DFT results

With r2SCAN+U, we obtain for Mn4Al2B4O12Te (#121) a net magnetic moment of 0.00 μB/atom. With r2SCAN+rVV10, we obtain for (NH4)4P4O12 (Cmce) a formation energy of -1.33 eV/atom. With r2SCAN+DMFT at 600 K, we obtain for Li3Nb2O6 (#155) (double counting: following, bands: r2scan, kelvin: 600) a magnetic ions' share of the states at the poorer edge of the gap by DMFT, taken as 0 if there is no gap or a wide band sets it of 0.00 %. Calculations on MnNi2 (I41/amd) with r2SCAN (remark: the magnetic order is undecided) yield a largest atomic moment of 3.56 μB, a magnetisation of 1.65 T, a size of the spin polarisation at Fermi level of 35 % and a lead of parallel spins over the best other order of 2 meV per magnetic atom.